{"formula": "(0001)-oriented beta-Si3N4 with surface concentrations of 6.0 NH2/nm2 and 6.0 NH/nm2", "case": "reaction N-H* + Ti(OMe)4 → N-Ti(OMe)3* + MeOH (first ligand exchange), 1.50 nm² surface cell", "xc": "r²SCAN+rVV10", "highest occupied level of the slab relative to the vacuum level after the reaction and removal of any gaseous product [eV]": -4.30, "position of the reacted slab's lowest empty electronic state relative to E_vac after release of any product gas [eV]": -1.68, "shift in the cell's dipole toward the vacuum after the step and purge of any gaseous product, referenced to the pre-step surface [e Å]": -0.04}
{"formula": "Si(100)-2×1 surface with one OH and one H per dimer and all OH groups aligned on one side of the row", "case": "reaction O-H* + O-SiH2(NEt2)* → (O)2SiH2* + HNEt2 (later ligand exchange; following O-H* + SiH2(NEt2)2 → O-SiH2(NEt2)* + HNEt2; the grafted Si is bonded to one O of the surface), 1.18 nm² surface cell", "xc": "r²SCAN+rVV10", "remark": "its k-points omit Γ, so the gap may be too wide; may be largely strain", "highest occupied level of the slab relative to the vacuum level after the reaction and removal of any gaseous product [eV]": -5.13, "position of the reacted slab's lowest empty electronic state relative to E_vac after release of any product gas [eV]": -3.57}
{"formula": "SiO2(101) surface in the α-cristobalite phase with a silanol number of 4.9 OH/nm² (single silanols)", "case": "etch step (*O)3SiF + HF(g) + H2O(g) → (*O)2SiF2 + *OH + H2O(g) (HF breaking the Si-O back bond, with H2O as the proton's relay; biaxially strained by -2%), 1.57 nm² supercell", "xc": "r²SCAN+rVV10", "slab valence band maximum (VBM) including surface states, relative to vacuum, before reaction [eV]": -8.26, "lowest unoccupied orbital energy of the initial slab on the absolute vacuum scale [eV]": -1.50, "highest occupied energy level of the slab relative to vacuum after the reaction step and removal of any gaseous product [eV]": -8.08, "bottom of the slab's unoccupied states relative to vacuum at the end of the step, with any evolved gas removed [eV]": -1.58}
{"formula": "monoclinic ZrO2(-111) hydroxylated to 4.5 bridging OH/nm²", "case": "reaction O-Zr(NMe2)3* → O-ZrH(NMe2)2* + MeN=CH2 (β-hydride elimination; following O-H* + Zr(NMe2)4 → O-Zr(NMe2)3* + HNMe2; the grafted Zr is bonded to two O of the surface), 1.33 nm² surface cell", "xc": "r²SCAN+rVV10", "highest occupied orbital energy E_HOMO of the unreacted slab (vacuum level at zero) [eV]": -4.98, "position of the initial slab's lowest empty electronic state relative to E_vac [eV]": -1.84, "Δμ_z per cell at the TS relative to the surface before reaction (z along the outward normal) [e Å]": 0.16}
{"formula": "AlN (000-1) surface, H-covered", "case": "reaction AlCl3(g) + H* → AlCl2* + HCl(g) (exchange with a surface group; the molecule's Cl atom bonds to the surface group's H atom, and the rest of the molecule stays on the surface) at a surface N atom, H on 75% of the outermost-layer atoms, 1.00 nm² cell", "xc": "r²SCAN+rVV10", "remark": "its k-points omit Γ, so the gap may be too wide", "highest occupied orbital energy E_HOMO of the unreacted slab (vacuum level at zero) [eV]": -4.28, "position of the initial slab's lowest empty electronic state relative to E_vac [eV]": -0.70, "highest occupied level of the slab relative to the vacuum level after the reaction and removal of any gaseous product [eV]": -5.76, "position of the reacted slab's lowest empty electronic state relative to E_vac after release of any product gas [eV]": -1.61}
{"formula": "H-Ge(111) surface with each top Ge atom singly terminated", "case": "etch step (*Ge)3GeH + Br(g) → (*Ge)3Ge• + HBr(g) (Br• taking H), 1.25 nm² supercell", "xc": "r²SCAN+rVV10", "remark": "its k-points omit Γ, so the gap may be too wide", "slab valence band maximum (VBM) including surface states, relative to vacuum, before reaction [eV]": -4.69, "lowest unoccupied orbital energy of the initial slab on the absolute vacuum scale [eV]": -3.20, "highest occupied energy level of the slab relative to vacuum after the reaction step and removal of any gaseous product [eV]": -4.71, "bottom of the slab's unoccupied states relative to vacuum at the end of the step, with any evolved gas removed [eV]": -4.13}
{"formula": "α-Al2O3(0001) hydroxylated to 15.3 bridging OH/nm²", "case": "reaction O-H* + Ga(NMe2)3 → O-Ga(NMe2)2* + HNMe2 (first ligand exchange), 1.37 nm² surface cell", "xc": "r²SCAN+rVV10", "highest occupied orbital energy E_HOMO of the unreacted slab (vacuum level at zero) [eV]": -5.57, "position of the initial slab's lowest empty electronic state relative to E_vac [eV]": -0.61, "Δμ_z per cell at the TS relative to the surface before reaction (z along the outward normal) [e Å]": -0.14}
{"formula": "diamond(100)-(2×1) with each dimer atom capped by one F", "case": "etch step (*C)2(*CF)CF + HF(g) → (*C)2CF2 + *CHF (HF breaking the C-C dimer bond), 1.01 nm² supercell", "xc": "r²SCAN+rVV10", "remark": "its k-points omit Γ, so the gap may be too wide", "slab valence band maximum (VBM) including surface states, relative to vacuum, before reaction [eV]": -8.62, "lowest unoccupied orbital energy of the initial slab on the absolute vacuum scale [eV]": -4.48}
{"formula": "Si0.5Ge0.5(100)-(2×1), with one F on each dimer atom", "case": "etch step (*Ge)(*Si)(*SiF)GeF + F2(g) → (*Ge)(*Si)GeF2 + *SiF2 (F2 breaking the Ge-Si dimer bond), at the Ge that starts bonded to F at 1.75, Si at 2.40, Si at 2.47 and Ge at 2.44 Å, whose 2.47 Å bond breaks, 1.22 nm² cell", "xc": "r²SCAN+rVV10", "remark": "its k-points omit Γ, so the gap may be too wide; one random arrangement of the alloy", "slab valence band maximum (VBM) including surface states, relative to vacuum, before reaction [eV]": -7.05, "lowest unoccupied orbital energy of the initial slab on the absolute vacuum scale [eV]": -5.64, "highest occupied energy level of the slab relative to vacuum after the reaction step and removal of any gaseous product [eV]": -7.05, "bottom of the slab's unoccupied states relative to vacuum at the end of the step, with any evolved gas removed [eV]": -5.56}